Computed values

Formula & Case & Theory & Remark & Binding energy E$_{b}$ of the indium 3d5/2 level with respect to the vacuum level of the surface without adsorbates (calibrated to one measured line) [eV] \\
\hline
bare (111) surface of cubic bixbyite In$_{2}$O$_{3}$ & surface In atom (bonded to 5 O, and to Cl of the adsorbate; 0.8 Å below the adsorbate-free surface's top heavy atom; one of 2 alike) beside reacted SiH2Cl2 (split into ClH2Si (on O) and Cl (on In)), at a coverage of 0.56/nm² & r2SCAN ΔSCF on r2SCAN+rVV10 geometries & its lab check passed, but had no case like this; its calibration, in a metal, may not carry over; other products may be lower & 449.33 \\